Q: What does TPSS give for 4H-Au (-1.5% uniaxial deformation along [0001])?
A: The mean magnitude of the group velocity on the Fermi surface is 13.09 10⁵ m/s.

Q: What does optB88-vdW give for ZrN (space group P63/mmc) (+3% biaxial strain in the (0001) plane) (remark: doubtful)?
A: The mean magnitude of the group velocity on the Fermi surface is 4.446 10⁵ m/s.

Task: estimate the r2SCAN result for AuPdSnBi (space group P3m1) (remark: doubtful).
Answer: mean magnitude of the group velocity on the Fermi surface 9.293 10⁵ m/s

Q: What does PBE give for alpha-NiS (-1.2% equibiaxial strain in (11-20)) (remark: doubtful)?
A: The mean magnitude of the group velocity on the Fermi surface is 3.489 10⁵ m/s.

Task: estimate the PBEsol result for CsCl-type MgPd (remark: doubtful).
Answer: mean magnitude of the group velocity on the Fermi surface 7.821 10⁵ m/s

Task: estimate the WC result for rock-salt AgF (space group Fm-3m) (+1.5% biaxial strain in the (001) plane).
Answer: mean magnitude of the group velocity on the Fermi surface 2.152 10⁵ m/s

Q: What does PBE give for AgAl3 (space group Cmmm, #65) (fixed CuAl3 cell) (remark: doubtful)?
A: The mean magnitude of the group velocity on the Fermi surface is 10.26 10⁵ m/s.

Task: estimate the TPSS result for hcp La (space group P63/mmc, #194) (biaxially strained by +1.6% in the (0001) plane, cell otherwise fixed) (remark: doubtful).
Answer: mean magnitude of the group velocity on the Fermi surface 3.321 10⁵ m/s

Q: What does PBEsol give for In2NAs (space group P3m1) (remark: doubtful)?
A: The mean magnitude of the group velocity on the Fermi surface is 3.579 10⁵ m/s.

Q: What does PBE give for FeCoAgPb (space group F-43m, #216)?
A: The mean magnitude of the group velocity on the Fermi surface is 2.966 10⁵ m/s and the highest spin moment of any atom is 2.942 Bohr magnetons.

Task: estimate the PBE result for HfN (space group P63/mmc, #194) (remark: doubtful).
Answer: mean magnitude of the group velocity on the Fermi surface 5.241 10⁵ m/s

Task: estimate the revTPSS result for NiAg (space group Cmmm, #65).
Answer: mean magnitude of the group velocity on the Fermi surface 3.290 10⁵ m/s and highest spin moment of any atom 0.353 Bohr magnetons